First-principles data

We ran DFT (r2SCAN) on a (100)-oriented surface of tetragonal Ag3Cu (P4/nmm) (slab thickness = 5.7 Å) and found that its density of states within about 0.2 eV of the Fermi energy is 0.290 states/eV per atom.

When Co substituting for Mn (15-fold site) in Mn5Si3 (P63/mcm) (1 in 20) is calculated with DFT (r2SCAN) (remark: doubtful: the cells may be in different spin or electronic states, so their differences needn't come from the stated change), the M_tot per cell is 46.99 μB.

We ran r2SCAN+rVV10 on orthorhombic W2ReMoSn2 (Cmcm) and found that its ΔEf is 0.06 eV atom⁻¹.

When neutral V_As (site 2 of 4) in tetragonal InGa6As7 (I-4m2) (supercell size: 28 atoms, reference: pure elements) is calculated with PET-OMat-S+D3(BJ) (machine-learned potential), the defect formation enthalpy ΔHf is 2.74 eV.

We ran optB88-vdW on P_Te (site 2 of 4) in trigonal Hf3ZrSe4Te4 (P3m1) (1 of 12 replaced) and found that its density of states within about 0.4 eV of the Fermi energy is 0.244 states/eV per atom.

When a (001)-oriented surface of monoclinic Pb2O3 (lead sesquioxide) (P2_1/c) (slab thickness = 3.6 Å) is calculated with HISS, the calculated direct band gap is 2.493 eV.

When a (010)-oriented surface of monoclinic Sr4O3F2 (C2/m) (slab thickness = 3.6 Å) is calculated with DFT-PBEsol, the calculated band gap is 2.17 eV.

We ran DFT-PBEsol on Co_Ru in cubic Mo3Ru (Pm-3n) (doped with 12.5% cobalt) and found that its density of states within about 0.4 eV of the Fermi energy is 1.087 states/eV per atom, its spin polarization near the Fermi level is -0.99 %, its M_tot per cell is 1.427 μB and its maximum spin magnetic moment on a single atom is 0.822 μB.

We ran MS1 on the (11-20) surface of InSn2Te3 (P-3m1) (8.8 Å film) and found that its E_vac − E_CBM is 4.28 eV.

We ran HSEsol on tetragonal BaCaZn (P4/nmm) and found that its density of states within about 0.2 eV of the Fermi energy is 0.807 states/eV per atom.

When a neutral Nb vacancy in TaNbCu2Al2 (Amm2) (36-atom cell, from the pure elements) is calculated with r2SCAN+SOC (remark: doubtful: it includes the strain energy of another functional's geometry), the defect formation enthalpy ΔHf is 3.20 eV.

When Ga_Al (next to 8 Al and 4 W) in tetragonal W2RuAl5 (P4/mmm) (1 of 20 replaced) is calculated with r2SCAN+SOC, the density of states within about 0.4 eV of the Fermi energy is 0.530 states/eV per atom.

When TiNb2Ga4 (I4/mmm) is calculated with hybrid DFT (HSE06), the density of states within about 0.4 eV of the Fermi energy is 0.274 states/eV per atom.

We ran DFT (LDA) on a (110)-oriented surface of cubic CrMn2Si (Fm-3m) (slab thickness = 5.9 Å) (remark: doubtful) and found that its density of states within about 0.2 eV of the Fermi energy is 0.895 states/eV per atom, its spin polarization near the Fermi level is -19.26 % and its maximum spin magnetic moment on a single atom is 1.424 μB.

When Sn3PtS8 (R-3m) is calculated with MACE-MPA-0+D3(BJ) (machine-learned potential), the single-crystal elastic constant C44 is 9.81 GPa and the Poisson's ratio (Voigt–Reuss–Hill average) is 0.268.

We ran DFT (r2SCAN) on YScGe4 (P2/c) (remark: doubtful: the cell and its end members may not have kept one structure) and found that its formation energy referenced to the I41/amd phases of YGe2 and ScGe2 is 17.61 meV/atom.